At the GFN1-xTB (tight binding) level, As3B7P2Sb2 [R3m, rhombohedral] (+1.2% (11-20) biaxial strain) shows a V/N of 14.0 Å³ per atom.
When Mg2O4Si (forsterite, Pnma) at ambient pressure is measured, the band gap is 8.7 eV (300 K, normal-incidence specular reflectance). According to MS1, Mg2O4Si [Cmc2_1, orthorhombic] (under 15 GPa) has a theoretical lowest direct bandgap of 6.257 eV.
According to PET-OMat-S (machine-learned potential), BAl3P3As [Pmm2] has a G_VRH of 50.94 GPa, a Hill-averaged Young's modulus of 128.5 GPa, a Poisson's ratio from the Hill-averaged bulk and shear moduli of 0.261, a theoretical Vickers hardness (H_v, empirical model) of 7.692 GPa, an isotropic aggregate V_P of 7.450 km s⁻¹ and a polycrystalline transverse sound velocity of 4.236 km s⁻¹.
According to rVV10, Mo2S6Sn [P-3m1, trigonal] has an elastic stiffness coefficient c33 of 48.66 GPa, an elastic stiffness coefficient c44 of 14.66 GPa and a Poisson's ratio from the Hill-averaged bulk and shear moduli of 0.238.
At the HSEsol level, MoPt5 [Cmmm, orthorhombic] shows a theoretical band gap of 0.00 eV.
At the PBEsol+D4+SOC level, CuK4RbSb2 [R-3m, rhombohedral] shows a V/N of 34.6 Å³ per atom.
At the DFT-r2SCAN level, BaLiSScSe2 [Cmcm, orthorhombic] (+2% (100) biaxial strain) shows an energy relative to the unstrained structure of 6.161 meV per atom and a mean in-plane stress (negative in compression) of 2.040 GPa.
According to MACE-MPA-0 (machine-learned potential), CdPtV6 [Pm-3, cubic] (remark: without LO-TO splitting) has a highest Γ-point phonon frequency of 217 cm^-1.
At the LAK level, CGe4Si5 [I-4m2, tetragonal] (under +1.2% shear between [110] and [001]) (remark: doubtful: so small a gap may close between the k-points) shows a theoretical band gap of 0.10 eV.
At the DFT-PBEsol level, Ga3Ir2Mg3Rh [P-62m, hexagonal] (remark: without LO-TO splitting) shows a highest Γ-point phonon frequency of 302 cm^-1.
At the DFT-r2SCAN level, AlC2Mo2Ti [P6_3/mmc, hexagonal] shows a phonon-limited in-plane resistivity ρ_ab at 300 K of 44.54 μΩ·cm, a phonon-limited resistivity along the c axis at 300 K of 102.0 μΩ·cm, a total EPC strength λ of 0.581 and a mean free path of electrons at 300 K of 3.167 nm.
At the MACE-MPA-0 (machine-learned potential) level, BaCo2F6 [P-31m, trigonal] (uniaxial strain ε = +2.4% along [11-20]) shows a V/N of 16.7 Å³ per atom.
At the r2SCAN+SOC level, Au4PdSn3 [Pmm2, orthorhombic] shows a formation energy per atom of -0.08 eV per atom.
According to MACE-MPA-0 (machine-learned potential), As2C2HfTa3 [P3m1, trigonal] has a bulk modulus B of 224 GPa.
At the DFT (LDA) level, α′-Ag3In [Pm-3m, cubic] (under +3.6% shear between [110] and [001]) shows an electronic density of states near the Fermi level (within about 0.2 eV) of 0.308 states/eV per atom, a mean Fermi speed of 11.87 10⁵ m/s and a shear component of the stress tensor of 1.189 GPa.
At the PET-MAD-S 1.6 (machine-learned potential) level, B3NP2 [Imm2, orthorhombic] (uniaxial strain ε = -3% along [010]) shows a V/N of 9.4 Å³ per atom.